First-principles data

With r²SCAN, we obtain for the tantalum molybdenum boride TaMo2B2 [P4/mbm] an interband ε2 at 0.5 eV of 70, an interband ε2 at 0.75 eV of 46, an interband ε2 at 1 eV of 36, an interband ε2 at 1.25 eV of 35, an interband ε2 at 1.5 eV of 26 and an interband ε2 at 2 eV of 19.